Compound & Symmetry & System & Functional & Remark & Result \\
\hline
NbWSe2Te2 & P-6m2 & - & rVV10 & - & atomic volume 24.6 Å3/atom \\
In$_{2}$BiSbS$_{6}$ & Pmn2$_{1}$ & (100) plane strained biaxially by +0.75% & r2SCAN & - & strain-induced change in total energy 0.451 meV atom⁻¹; direction-averaged in-plane stress σ$_{ip}$ (positive for tension) 0.379 GPa \\
BaLaAl$_{2}$O$_{6}$ & Fm$\bar{3}$m & - & LDA (VWN) & - & D(E) averaged from about 0.2 eV below to about 0.2 eV above E$_{F}$ 0.784 states/eV per atom \\
VRuPtAu & Pmmm & (100) plane strained biaxially by -3% & r2SCAN & doubtful; without LO-TO splitting & highest optical phonon frequency at Γ 233 cm⁻¹ \\
Pb$_{2}$CGe & R3m & - & r2SCAN & - & theoretical energy band gap 0.00 eV \\
Cd5S2Te3 & R3m & - & r2SCAN & - & atomic volume 31.1 Å3/atom \\
Ba$_{2}$SrSc & P4mm & - & r2SCAN+SOC & - & enthalpy of formation 0.24 eV per atom \\
Pt$_{4}$SnSi$_{3}$S$_{4}$ & P1 & - & PET-MAD-S 1.6 (machine-learned potential) & - & shear sound speed (polycrystalline) 3.010 km/s; elastic Debye temperature θ$_{D}$ 385.6 K \\
TiRhCu & C2/c & (010) plane strained biaxially by +1.5% & PBEsol & without LO-TO splitting & highest optical phonon frequency at Γ 274 cm⁻¹ \\
Li2TiF6 & P-31m & - & PBEsol & without LO-TO splitting & highest optical phonon frequency at Γ 591 cm⁻¹ \\
Hf$_{4}$SbC$_{2}$As & P$\bar{6}$m2 & - & PBEsol & - & atomic volume 16.2 Å3/atom \\
CaLa2Zn3 & P4/mmm & - & LDA & - & enthalpy of formation -0.26 eV per atom \\
Ga4Al2P3As3 & P-4m2 & +4.5% uniaxial strain along [100], other dimensions held & r2SCAN & - & lowest ω$_{opt}$(Γ) (< 0 if imaginary) 61.54 cm⁻¹; average ε$_{∞}$ 9.794; polarization-averaged long-wavelength refractive index 3.130 \\
Ta$_{2}$NbS$_{6}$ & Cm & - & HSE06+D3(BJ) & - & atomic volume 18.2 Å3/atom \\
LaCo$_{5}$Al$_{2}$ & I4/mmm & - & HSE06 & - & theoretical energy band gap 0.00 eV \\
CaSc$_{2}$Cu$_{3}$ & P4/mmm & - & r2SCAN & without LO-TO splitting & highest optical phonon frequency at Γ 230 cm⁻¹ \\